Simulation summary

Within r2SCAN+rVV10, the reaction Hf* + 4 Hacac(g) → Hf vacancy holding 4 H + Hf(acac)4(g) at a top Hf atom (originally bonded to 5 O) on bare amorphous HfO2 surface (surface unit cell of 1.19 nm²) (remark: this method missed its lab check on which materials etch; one patch of a glass that a learned potential made) is found to have an overall reaction energy, normalized per atom removed of -4.00 eV. Within HSE06-D3(BJ)//r2SCAN+rVV10, the etch reaction 1/2 Al2O3(s) + 3 Hdmae(g) → Al(dmae)3(g) + 1.5 H2O(g) (dmae = 2-dimethylaminoethoxide) of Al2O3 in its bulk form (R-3c) (remark: only r2SCAN+rVV10 has a lab check's verdict) is found to have an overall reaction energy, normalized per atom removed of 0.92 eV. Within HSE06-D3(BJ)//r2SCAN+rVV10, the reaction Al* + 3 F* + 2 HBr(g) → AlFBr2(g) + 2 HF(g) at the added Al atom (originally bonded to 5 F) on AlF3/α-AlF3(01-12) with one AlF3 unit added (surface unit cell of 1.92 nm²) (remark: r2SCAN+rVV10 missed its lab check on which materials etch) is found to have an overall reaction energy, normalized per atom removed of 3.46 eV.